DFT results

HISS run on beta-Ga₂O₃, substitutional vanadium on the Ga site, on the Ga site with 6 O neighbours at a mean 2.00 Å, net spin 0 μB at charge +2 and 1 μB at charge +1, in a metastable form at charge +2 (remark: such values missed their lab check) finished: emission width at 0 K (electron capture at charge +2) = 0.58 eV
DD-r2SCAN run on ordered Hf₀.₅Zr₀.₅O₂ (space group Pc), missing O atom next to a H interstitial defect (v_{O}–Hᵢ), on the O site with 1 Hf + 2 Zr neighbours at a mean 2.11 Å, net spin 1 μB at charge -2 and 0 μB at charge -3 (remark: the host also self-traps holes; such values missed their lab check) finished: emission width at 0 K (hole capture at charge -3) = 0.46 eV
HSE06 run on polar orthorhombic HfO₂ (space group Pca2₁), substitutional W on the Hf site (WHf), net spin 1 μB at charge +1 and 2 μB at charge 0 (remark: such values missed their lab check) finished: emission width at 0 K (electron capture at charge +1) = 0.54 eV, emission width at 0 K (hole capture at charge 0) = 0.53 eV
HISS run on α-Al₂O₃ (space group R3̄c), Ta interstitial defect (Taᵢ), net spin 0 μB at charge +3 and 1 μB at charge +2, in a metastable form at charge +2 (remark: one charge is never the lowest (negative U); it has rearranged away from the named sites; such values missed their lab check) finished: emission width at 0 K (electron capture at charge +3) = 0.70 eV, emission width at 0 K (hole capture at charge +2) = 0.71 eV